First-principles data

| Formula | Space group | Case | Functional | Remark | Formation energy with Fermi level in mid gap [eV] |
|---|---|---|---|---|---|
| Ag2HgSnTe2S2 | No. 5 | Gd-for-Hg substitution (GdHg), under the most favorable growth conditions for the defect | r²SCAN+rVV10 with HSE06 band edges | - | 1.62 |
| wurtzite zinc monoxide | No. 186 | Ta-for-Zn substitution (TaZn), under the most favorable growth conditions for the defect | r²SCAN with HSE06 band edges | further charges may be stable | -1.07 |
| Lu2Ti4O11 | No. 15 | interstitial Lu (Lu_i), under the most favorable growth conditions for the defect | r²SCAN with HSE06 band edges | further charges may be stable | -1.60 |
| Zn4P6ON12 | No. 217 | N-on-O antisite defect (NO), in equilibrium with the competing phases the host would decompose into | r²SCAN with HSE06 band edges | further charges may be stable | 0.63 |
| A-lanthanum(III) oxide | - | Ti-for-La substitution (TiLa), under the most favorable growth conditions for the defect | r²SCAN with HSE06 band edges | - | -0.03 |
| perovskite potassium trifluoromagnesate | No. 221 | interstitial K (K_i), under the most favorable growth conditions for the defect | r²SCAN with HSE06 band edges | further charges may be stable | 1.92 |
| hexaboron monoxide (B6O) | No. 166 | N-for-O substitution (NO), under the most favorable growth conditions for the defect | r²SCAN with HSE06 band edges | further charges may be stable | 0.23 |
| ZnGaON | Pca21 | F on O's site, in equilibrium with the phases into which the crystal would decompose | r²SCAN with HSE06 band edges | - | -0.13 |
| aluminum orthotantalate (AlTaO4) | No. 109 | W-for-Ta substitution (WTa), under the most favorable growth conditions for the defect | r²SCAN with HSE06 band edges | - | -0.21 |
| Bi10Mo3O24 | No. 5 | Nb-for-Mo substitution (NbMo), 4c position, (x, y, z) = (0.13, 0.96, 0.93), growth chemical potentials minimizing the defect's E_form | r²SCAN with HSE06 band edges | - | 0.24 |
| Ge8Te7Se | No. 160 | Se-on-Te antisite defect (SeTe), 3a site, fractional coordinates 0, 0, 0.27, growth limit where the defect forms most readily | r²SCAN+rVV10 with HSE06 band edges | - | 0.14 |
| SnGe3O8 | No. 71 | Sb-for-Sn substitution (SbSn), under the most favorable growth conditions for the defect | r²SCAN with HSE06 band edges | further charges may be stable | -1.08 |
| Ba2OSe | No. 31 | interstitial O (O_i), under the most favorable growth conditions for the defect | r²SCAN+rVV10 with HSE06 band edges | further charges may be stable | 0.67 |
| Cs3LiTi7O16 | No. 1 | Al-for-Ti substitution (AlTi), 1a site, fractional coordinates 0.2, 0.1, 0.62, growth limit where the defect forms most readily | r²SCAN with HSE06 band edges | - | 0.61 |
| Sr3SiO | No. 62 | N-for-O substitution (NO), under the most favorable growth conditions for the defect | r²SCAN+rVV10 with HSE06 band edges | - | 0.07 |
| barium yttrium oxide (BaY2O4) | No. 62 | H interstitial (H_i), under the most favorable growth conditions for the defect | r²SCAN with HSE06 band edges | - | 0.53 |
| aluminium nitride (AlN) | No. 136 | Ti-for-Al substitution (TiAl), under the most favorable growth conditions for the defect | r²SCAN with HSE06 band edges | - | 0.91 |
| Sr5Ge2N6 | C2/c | Al on Ge's site, in equilibrium with the phases into which the crystal would decompose | r²SCAN with HSE06 band edges | - | 0.66 |
| cuspidine (Ca4Si2O7F2) | - | Mn-for-Ca substitution (MnCa), lattice site 4e (0.03, 0.08, 0.32), growth environment where the defect forms most readily | r²SCAN with HSE06 band edges | - | 0.37 |
| fergusonite lutetium orthotantalate | No. 15 | Gd-for-Lu substitution (GdLu), under the most favorable growth conditions for the defect | r²SCAN with HSE06 band edges | - | 0.13 |
| Pb3GeO5 | No. 4 | As-for-Ge substitution (AsGe), under the most favorable growth conditions for the defect | r²SCAN with HSE06 band edges | - | -0.17 |
| scheelite-type dysprosium orthoniobate | - | Ti-for-Nb substitution (TiNb), under the most favorable growth conditions for the defect | r²SCAN with HSE06 band edges | further charges may be stable | 0.00 |
| SrMg3TiN4 | I41/a | O on N's site, site 16f at 0.08 0.08 0.94, in the growth that favours it most | r²SCAN with HSE06 band edges | further charges may be stable | 0.16 |
| BaMgO2 | No. 129 | Cl-for-O substitution (ClO), 2c position, (x, y, z) = (0.25, 0.25, 0.66), growth chemical potentials minimizing the defect's E_form | r²SCAN with HSE06 band edges | further charges may be stable | 0.24 |
| K5Y2Si4O13F | No. 11 | S-for-F substitution (SF), under the most favorable growth conditions for the defect | r²SCAN with HSE06 band edges | - | 0.82 |
| Ca4MgSi2N6 | No. 70 | Ca-on-Mg antisite defect (CaMg), under the most favorable growth conditions for the defect | r²SCAN with HSE06 band edges | - | 0.39 |
| Sr2TiO(PO4)2 | No. 9 | Ti-on-Sr antisite defect (TiSr), 4a site, fractional coordinates 0, 0.38, 0.5, growth limit where the defect forms most readily | r²SCAN with HSE06 band edges | further charges may be stable | 0.05 |
| BiZn2VO6 | No. 2 | Bi-on-Zn antisite defect (Bi_Zn), most favourable growth environment for this defect, position 2i, (x, y, z) = (0.28, 0.91, 0.59) | r²SCAN with HSE06 band edges | further charges may be stable | 0.16 |
| TeSe3O | No. 1 | F-for-O substitution (FO), 1a site, fractional coordinates 0.77, 0.61, 0.89, growth limit where the defect forms most readily | r²SCAN+rVV10 with HSE06 band edges | further charges may be stable | 0.28 |
| La4N2Se3 | No. 15 | N-on-Se antisite defect (NSe), lattice site 4e (0, 0.4, 0.25), growth environment where the defect forms most readily | r²SCAN+rVV10 with HSE06 band edges | - | 1.71 |
| V2Te2O9 | No. 14 | Si-for-vanadium substitution (Si_V), lattice site 4e (0.29, 0.54, 0.26), growth environment where the defect forms most readily | r²SCAN with HSE06 band edges | - | 2.20 |
| Mg6GeO8 | Fm-3m | Ge on Mg's site, in the growth that favours it most | r²SCAN with HSE06 band edges | further charges may be stable | 1.10 |